| compound | case | theory | remark | 298 K enthalpy referenced to the isolated reactants [kJ mol⁻¹] |
|---|---|---|---|---|
| reactant complex of the gas-phase protolysis Al(N(CH3)2)3 + CH3OH → Al(N(CH3)2)2(CH3O) + HN(CH3)2 | singlet | ωB97M-V//ωB97X-D3(BJ) | not checked against measurements | -69.6 |